First-principles data

1. reduced-density amorphous InGaZnO4 (ρ = 5.24 g cm⁻³), In atom (neighbours O at 2.06, 2.12, 2.13, 2.24, 2.27 and 2.60 Å; nearest metal Ga at 3.11 Å; 4.0 Å from the defect) at an O vacancy holding one H (charge 0; as H on metal; the missing O was bonded to 2 Ga and 1 Zn; nearest metals Ga at 1.8 Å, Ga at 2.0 Å, Zn at 2.3 Å, In at 3.4 Å and In at 3.9 Å): r2SCAN (remark: not checked against measurements; a learned potential made the glass; it may ionize in a larger cell; this method's Ga and In couplings were 30 to 70% too small in two measured radicals; the isotropic part lacks core polarization; this form is never the stable one in HSE06) isotropic part of the ¹¹⁵In hyperfine tensor 81.9 MHz, principal ¹¹⁵In hyperfine coupling constant of least magnitude 80.9 MHz, middle eigenvalue of the In-115 hyperfine matrix (ordered by magnitude) 81.2 MHz, principal value of A(¹¹⁵In) with the largest magnitude 83.6 MHz
2. surface reaction CH2CO_ads → CH2C_ads + O_ads on single-crystal Ru(10-15): harmonic transition-state theory on rev-vdW-DF2 (remark: this method missed its lab check on barriers) 200 °C forward rate constant, log10(k/s⁻¹) 9.3, 300 °C forward rate constant, log10(k/s⁻¹) 9.9, 400 °C forward rate constant, log10(k/s⁻¹) 10.4, log10 of the backward rate constant in site⁻¹ s⁻¹ at 300 °C and unit coverages -0.9, log10 of the reactive sticking coefficient at 300 °C 0.0
3. Cu2 In1 Y2 (P4/mbm), at the r2SCAN equilibrium geometry: PBEsol ballistic conductance per unit area across the (001) plane 0.621 ×10¹⁵ S/m², ballistic conductance per unit area across the (100) plane 0.459 ×10¹⁵ S/m², ballistic conductance per unit area across the (110) plane 0.444 ×10¹⁵ S/m², ballistic conductance per unit area across the (101) plane 0.643 ×10¹⁵ S/m², ballistic conductance per unit area across the (111) plane 0.631 ×10¹⁵ S/m²
4. iridium (Ir) (Fm-3m), off-center N on the Ir site: r2SCAN (remark: not checked against measurements) formation energy above that of the most favorable N site 0.83 eV
5. 4H-carborundum (P6_3mc), hafnium replacing silicon, polytype 4H, Si_k site, neutral charge state, directional average: r2SCAN + T-matrix and Boltzmann transport (remark: this method missed its lab check) number density of defects degrading the 300 K lattice thermal conductivity by 10% 1e+18 cm⁻³, number density of defects degrading the 300 K lattice thermal conductivity by 50% 3.1e+19 cm⁻³
6. zinc-blende Si0.5Ge0.5, yttrium replacing silicon, chemically ordered alloy, total spin moment of 1 μ_B in the 0 charge state and 0 μ_B in the -1 charge state: HISS (remark: other motions may carry the capture; such barriers missed their lab check, and real ones can be far lower) non-radiative electron-capture barrier by Marcus theory, starting from charge state 0 0.54 eV
7. clean tungsten (110) surface, tetrakis(tert-butoxo)hafnium adsorbed on a full inhibitor layer of butanethiol (bound by BuSH → C4H9* + S* + ½ H2; 2.7 per nm²), 1.48 nm² supercell: r2SCAN+rVV10 (remark: the inhibitors move aside, over an unknown barrier) min. d(H···H) between adsorbate and inhibitor 2.20 Å, precursor Hf height relative to the top of the undisturbed layer (highest heavy atom) 2.4 Å, net Bader charge on the adsorbed molecule -0.01 e
8. amorphous In-Ga-Zn-O (In:Ga:Zn = 2:1:2), O atom (bonded to 2 In, 1 Ga and 1 Zn; 2.53 Å from the defect) at an O vacancy holding one H (charge +1; as H on metal; the missing O was bonded to 1 In and 2 Ga; nearest metals Ga at 2.1 Å, Ga at 2.4 Å, In at 2.7 Å, Zn at 3.2 Å and Zn at 3.2 Å): r2SCAN (remark: such values missed their lab check; a learned potential made the glass) ¹⁷O quadrupolar coupling constant C_Q -3.06 MHz, quadrupolar asymmetry parameter η_Q 0.35
9. NiPdGe (P4/nmm), r2SCAN structure: r2SCAN average Fermi velocity 6.53 ×10⁵ m/s
10. amorphous SiO2 slab with an areal density of 4.1 OH per nm², etch step (*O)SiF3 + HF(g) → *OH + SiF4(g) (HF breaking the last Si-O back bond; once the site has reacted with 2 HF), four-coordinate silicon site, initial bond distances 1.56, 1.57 and 1.57 Å to fluorine and 1.60 Å to oxygen, 1.45 nm² cell: transition-state theory on HSE06-D3(BJ)//r2SCAN+rVV10 (remark: r2SCAN+rVV10 missed its lab check on barriers; a lower path may exist; one patch of a glass that a learned potential made; one site of one small amorphous model; the surface is metastable, as it has a lower form) log10 of the reaction rate per free site (s⁻¹) from the gas at 1 Torr and 25 °C -11.4, log10 of the reaction rate per free site (s⁻¹) from the gas at 1 Torr and 250 °C -5.5, log10 of the reaction rate per free site (s⁻¹) from the gas at 1 Torr and 600 °C -2.3, log10 of the kinetic constant in s⁻¹ for the adsorbed molecule passing over the barrier at 25 °C -9.0, log10 of the kinetic constant in s⁻¹ for the adsorbed molecule passing over the barrier at 250 °C 0.1, log10 of the kinetic constant in s⁻¹ for the adsorbed molecule passing over the barrier at 600 °C 5.0
11. process PdI2(g) + e⁻ → PdI(g) + I⁺(g) + 2e⁻: B2GP-PLYP-D3(BJ)//ωB97X-D3(BJ) (remark: not checked against measurements; includes a large, rough spin-orbit shift) thermochemical reaction threshold ΔE(0 K) 12.16 eV
12. electron-induced heterolysis B(OH)2 → B(OH)⁺ + OH⁻ in the gas phase: r2SCAN-D4//ωB97X-D3(BJ) (remark: not checked against measurements) thermochemical reaction threshold ΔE(0 K) 12.21 eV